Simulation summary

* wurtzite-type AlN with zinc substituted on 16.7% and vanadium on 8.33% of the cation sites, σ = 0, single SQS configuration, Al₃₆Zn₈V₄N₄₈: r²SCAN+rVV10 mean Bader net atomic charge on aluminum 2.50 e, mean Bader net atomic charge on zinc 1.11 e, mean Bader net atomic charge on vanadium 2.00 e, mean Bader net atomic charge on nitrogen -2.23 e
* 2H-MoS2 (P63/mmc) with V on 2% of the Mo sites (3.7×10²⁰ cm⁻³), bulk layered crystal, periodic array of neutral dopants, at the undoped r2SCAN+rVV10 lattice, no spin-orbit coupling: LAK on r²SCAN+rVV10 geometries (remark: the same calculation in HSE06 missed its lab check) computed hole-induced band gap change in the pristine host (jellium model, equal carrier density) 0.002 eV, m*_opt (undoped host + jellium, same hole concentration) 0.781 mₑ, unscreened plasma energy E_p of the host crystal with the same hole density compensated by jellium instead of dopant ions 0.807 eV
* amorphous In-Ga oxide (In:Ga = 1:1), Ga atom (neighbours O at 1.82, 1.84, 1.86 and 1.89 Å; nearest metal Ga at 2.82 Å; 2.3 Å from the defect) at interstitial H (charge 0; as H on metal; nearest metals In at 1.9 Å, Ga at 2.3 Å, In at 2.5 Å, Ga at 2.9 Å and In at 3.1 Å): LAK on r²SCAN geometries (remark: a learned potential made the glass; the structure isn't a minimum in HSE06; the isotropic part lacks core polarization; this form is never the stable one in HSE06) ⁶⁹Ga isotropic HFC constant -61.7 MHz, gallium-69 principal hyperfine value of least magnitude -59.9 MHz, intermediate-magnitude ⁶⁹Ga A-tensor principal component -60.9 MHz, largest-magnitude principal value of the ⁶⁹Ga hyperfine tensor -64.4 MHz
* the reaction Mo(N(CH3)2)* + O* → Mo(CH3NCH2)* + OH* on Mo(111): RPBE//rev-vdW-DF2 (remark: this method puts whole depositions too far uphill) energy change of the surface reaction, each species adsorbed on its own 0.60 eV
* uncovered, distorted (100) face of TaN in its cubic phase, O atom (in OH; bonded to H, and to Ta of the surface) of reacted acetylacetone (enol) (split into C5H7O (on Ta) and OH (on Ta)), coverage = 0.65/nm2: r²SCAN on r²SCAN+rVV10 geometries (remark: the thin slab distorts; the surface is metastable, as it has a lower form; other products may be lower) ground-state Bader charge of O -1.21 e, net Bader charge of the core-ionized oxygen atom, core-hole charge included -0.86 e, screening electrons gained by the adsorbate with the core hole (Bader count, which overstates charge transfer) 0.59
* AlCl₃ over a complete fcc-hollow H adlayer on Ru(0001), associative (non-dissociative) adsorption at 0.99 nm⁻²: rev-vdW-DF2 (remark: not checked against measurements; counts from the monomer, though the vapour can be largely dimers) adsorption energy, negative when adsorption is favourable -0.60 eV
* amorphous form of InGaZnO₄, O atom (bonded to 1 In, 2 Ga and 1 Zn; 3.65 Å from the defect) at an O vacancy holding one H (charge -1; as H on metal; the missing O was bonded to 1 In, 1 Ga and 2 Zn; nearest metals Ga at 1.7 Å, Zn at 2.0 Å, Zn at 2.4 Å, In at 3.1 Å and Ga at 3.2 Å): r2SCAN meta-GGA (remark: such values missed their lab check; a learned potential made the glass; it may ionize in a larger cell; metals trap two of the electrons, and in HSE06 such forms are almost never as stable as charge +1) nuclear quadrupole coupling constant C_Q of ¹⁷O -2.63 MHz, η_Q 0.27
* bimolecular gas-phase exchange MoBr₄ + AlH₃ → MoHBr₃ + AlH₂Br: ωB97X-D3(BJ) transition-state entropy at 298 K and 1 bar (relative to the separated reactants, triplet path) -145.3 J/(mol K), zero-point contribution to the transition-state enthalpy (relative to the separated reactants, triplet path) 12.4 kJ/mol